At the HSE12s level, a (100) film of Ba2CdB2O6 (about 8 Å thick, with Pb for the outermost Ba) shows a computed smallest direct gap of 4.485 eV.
At the r2SCAN+rVV10 level, AuPd5Mg4 (P4/mmm) shows a volume of 16 Å³ per atom.
According to BEEF-vdW, the (110) surface of ZrIrNiAl (F-43m) (8.8 Å film) has a density of states within about 0.2 eV of the Fermi level of 0.678 states/eV per atom.
According to HISS, ordered Mg0.5Zn0.5Se0.75Te0.25 (Cm) has a mean electron mass of 0.18 electron masses.
At the HSE06 hybrid DFT level, a neutral S vacancy (site 3 of 4) in Cd5ZnS4Te2 (P3m1) (36-atom cell) shows a computed widest gap near the Fermi level of 0.792 eV and a computed gap between filled and empty levels of 0.792 eV.
At the r2SCAN+D3(BJ)-ATM level, Al substituting for Si in Cu2SiO3 (Cmc21) (1 in 6) shows a net spin moment of the cell of 1 μB and a largest spin moment on one atom of 0.110 μB.
According to DFT (PBEsol), PuSrO4 (R-3m) has an energy of formation of -2.9 eV per atom.
At the GAM level, Pt5Rh3 (I4/mmm) shows a density of states within about 0.4 eV of the Fermi level of 1.713 states/eV per atom.
According to DFT (PBEsol), neutral v_Ni (site 2 of 4) in Ni9V2Ge (P4/mmm) (cell size N_atoms = 48) has a density of states within about 0.4 eV of the Fermi level of 1.034 states/eV per atom, a spin polarisation near the Fermi level of 10.50 %, a net spin moment of the cell of 2.618 μB and a largest spin moment on one atom of 0.228 μB.
At the r2SCAN meta-GGA level, the (110) face of FeMoV2 (Fm-3m) (film thickness 8.3 Å) shows a surface energy of 3.1 J/m².
At the DFT (PBEsol) level, a neutral Pt vacancy (site 2 of 3) in La2Pt4InSi3 (P-4m2) (30-atom cell, from the pure elements) shows a defect formation energy of 2.0 eV.
According to HSE06 hybrid DFT, SnGeIn4Se8 (R3m) has a density of states within about 0.4 eV of the Fermi level of 0.182 states/eV per atom.
At the MACE-MPA-0 (machine-learned potential) level, the (10-10) face of CuHf6Te2 (P-62m) (film thickness 19.5 Å) shows a surface energy of 1.0 J/m².
According to MACE-MPA-0 (machine-learned potential), neutral V_Te in LiRbTe (P4/nmm) (pure-element reservoirs, 48-atom supercell) has a defect formation energy of 3.6 eV.
According to SevenNet-0 (machine-learned potential), Rh4ScSn7 (Imma) (middle pair) has an interaction energy of the pair (negative for attraction) of 0.164 eV.
According to optB88-vdW, neutral N_Cl in BaN3Cl (P2_1/m) (pure-element reservoirs, 30-atom supercell) (remark: doubtful: it includes the strain energy of another functional's geometry) has a defect formation energy of 6.4 eV.
According to r2SCAN meta-GGA, the (100) surface of Mg2Zn3Te5 (I-4m2) (6.6 Å film) has a surface energy of 0.4 J/m².
According to TASK, neutral Tl_i in TiTlCs2Cl6 (R-3) (cell size N_atoms = 30) has a net spin moment of the cell of 4 μB and a largest spin moment on one atom of 1.429 μB.
According to r2SCAN meta-GGA, Ta_Ti in ordered SrHf0.5Ti0.5O3 (C2/m) (1 of 4 replaced) has a substitution energy of 1.2 eV.
At the HSE06 hybrid DFT level, the (10-10) face of Sn2Ni2ScLa (P-3m1) (film thickness 7.6 Å) shows a computed band gap of 0.0 eV.
According to DFT (PBEsol), the (110) face of Pd4Pt4Mg (I4/mmm) (film thickness 11.8 Å) has a surface energy of 2.1 J/m².
According to DFT (PBEsol), Al4PtSi (R-3m) has a density of states within about 0.2 eV of the Fermi level of 0.309 states/eV per atom.
At the DFT (PBEsol) level, neutral Ga_In in ordered In0.25Ga0.75As0.25Sb0.75 (R3m) (pure-element reservoirs, 32-atom supercell) shows a defect formation energy of -0.3 eV.
According to vdW-DF3-opt2, ordered Ba0.5Sr0.5MgAg (Fmm2) has a density of states within about 0.4 eV of the Fermi level of 0.659 states/eV per atom.